Computed values

| Crystal | Space group | System | Method | Remark | Result |
|---|---|---|---|---|---|
| La3Ag4Si4 | Immm | (1 1 4) slab, top layer Si, then Si and LaAg | r²SCAN | - | Si surface-atom displacement along the outward normal, referenced to the slab center -0.11 Å |
| ZnBe2Se3 | Cc | Se vacancy, site 4a at 0.14 0.1 0.39, in the growth that favours it most | r²SCAN with HSE06 band edges | further charges may be stable | ΔHf (EF = E_VBM + Eg/2) 2.23 eV |
| Au3SnSb2 | I4/mmm | (0 0 1) slab, top layer Au, then Sb | r²SCAN | - | mean tensile surface stress (τ11 + τ22)/2 0.3 N/m |
| InGaS3 | Cmc21 | S-on-Ga antisite defect (S(Ga)), at the allowed chemical potentials that minimize its formation energy | r²SCAN+rVV10 with HSE06 band edges | - | formation energy at the VBM for charge state -3 8.69 eV |
| Rh2WO6 | P42/mnm | (1 0 0) slab, top layer 3 O, then Rh2W | r²SCAN | - | surface energy γ 1.59 J/m² |
| CdBeTe2 | I-42d | interstitial Be | r²SCAN+rVV10 with HSE06 band edges | further charges may be stable | charge-state transition level (0/+2) referenced to the VBM 1.45 eV; charge-state transition level (0/+2) under the CBM 1.28 eV; acceptor ionization energy (−1/0) 2.17 eV; charge-state transition level (−1/0) under the CBM 0.56 eV; charge-state transition level (−2/−1) referenced to the VBM 2.47 eV; charge-state transition level (−2/−1) under the CBM 0.26 eV |
| Y3ScO6 | R-3 | Sc vacancy (V(Sc)), Wyckoff position 3b at (0, 0, 0.5) | r²SCAN with HSE06 band edges | - | unpaired electron number in the q = -2 state 1; unpaired electron number in the q = -3 state 0.00 |
| AlTiW2O8 | P-1 | (0 1 0) slab, top layer 2 O, then AlTiO2, from the bulk band edges | r²SCAN+U | - | ionization potential (IP) 4.72 eV |
| GaAl3O6 | R-3 | Ga vacancy (V(Ga)), at the allowed chemical potentials that minimize its formation energy | r²SCAN with HSE06 band edges | further charges may be stable | ΔHf (EF = E_VBM + Eg/2) 2.15 eV |
| dolomite-type MgSn(BO3)2 | - | substitutional Al on the Mg site (Al(Mg)) | HSE06 | - | charge-state transition level (−1/+1) referenced to the VBM 4.98 eV; charge-state transition level (−1/+1) under the CBM 0.86 eV |
| CsNa8B21O36 | I-4 | substitutional N on the O site (N(O)), at (x, y, z) = (0.07, 0.2, 0.53), Wyckoff 8g | DD-RSH-CAM | - | charge-state transition level (+1/+2) referenced to the VBM 0.60 eV; charge-state transition level (+1/+2) under the CBM 9.05 eV; charge-state transition level (0/+1) referenced to the VBM 2.16 eV; donor ionization energy (0/+1) 7.48 eV; acceptor ionization energy (−1/0) 5.07 eV; charge-state transition level (−1/0) under the CBM 4.58 eV |
| BaCaZnP2 | Cmc21 | Ba vacancy (V(Ba)) | HSE06 | further charges may be stable | charge-state transition level (−2/+2) referenced to the VBM 0.16 eV; charge-state transition level (−2/+2) under the CBM 1.04 eV |
| Ba2Nb5O9 | P4/mmm | dilute Si solute | r²SCAN | it replaces Nb | enthalpy of solution at saturation 1.87 eV; solute misfit volume 1.7 Å³ per solute atom |
| Tl4S3 | P21/c | (0 1 0) slab, top layer a half-occupied layer of Tl, then S | r²SCAN+rVV10 | - | calculated surface band gap 1.01 eV |
| Ca6NbO8 | Fm-3m | - | r²SCAN | - | calculated direct band gap 0.49 eV |
| Ba2CoAuN | P4/mmm | (0 0 1) slab, top layer Ba2N, then CoAu and, on the other side, top layer CoAu, then Ba2N | r²SCAN | - | averaged surface energy E_surf 1.00 J/m²; isotropic part of the mean tensile surface stress 0.9 N/m |
| DyCr4Al8 | I4/mmm | (1 0 0) slab, top layer Al, then Al and 4 Cr and, on the other side, top layer DyAl4, then Al | r²SCAN | - | averaged surface energy E_surf 1.50 J/m²; isotropic part of the mean tensile surface stress 0.9 N/m |
| V2Te2O9 | P21/c | vanadium vacancy (Vac(V)), 4e (0.29, 0.54, 0.26), under optimal growth conditions for forming this defect | r²SCAN with HSE06 band edges | - | formation energy at the VBM for charge state +3 2.85 eV; formation energy at the VBM for charge state +2 2.87 eV; formation energy at the VBM for charge state 0 5.41 eV; formation energy at the VBM for charge state -2 9.13 eV; formation energy at the VBM for charge state -3 10.75 eV; formation energy at the VBM for charge state -4 13.77 eV |
| SnGeTe2 | Pnma | (0 0 1) slab, top layer Sn, then Te, from the bulk band edges | HSE06 | - | ionization potential (IP) 4.56 eV |
| Ca4AsPO | I4mm | As vacancy (V(As)) | HSE06 | further charges may be stable | charge-state transition level (+2/+3) referenced to the VBM 0.20 eV; charge-state transition level (+2/+3) under the CBM 1.83 eV; charge-state transition level (+1/+2) referenced to the VBM 0.93 eV; charge-state transition level (+1/+2) under the CBM 1.10 eV; charge-state transition level (0/+1) referenced to the VBM 2.03 eV; donor ionization energy (0/+1) 0.00 eV |
| K2PdS2 | Immm | (0 1 0) slab, top layer S, then K2Pd, from the bulk band edges | r²SCAN | - | E_vac − E_CBM 4.08 eV |
| meyerhofferite (CaB3O3(OH)5·H2O) | - | (2 1 2) slab, top layer H, then OH (out of BO3H3), CaOH2 (out of CaBO3H2), a half-occupied layer of O, H, a half-occupied layer of O, BO2 (out of CaBO3H2), BO, BO3H3, 2 H, BO2H2 (out of BO3H3), BO, CaBO3H2, 2 O and H, from the bulk band edges | r²SCAN+rVV10 | - | ionization potential (IP) 6.21 eV |
| La4Si2O7Se3 | I41/amd | substitutional P on the Si site (P(Si)), at the allowed chemical potentials that minimize its formation energy | r²SCAN with HSE06 band edges | - | ΔHf (EF = E_VBM + Eg/2) 0.98 eV |
| zinc-blende gallium(III) nitride | F-43m | substitutional P on the N site (P(N)) | HSE06 | - | charge-state transition level (0/+1) referenced to the VBM 0.48 eV; donor ionization energy (0/+1) 2.53 eV |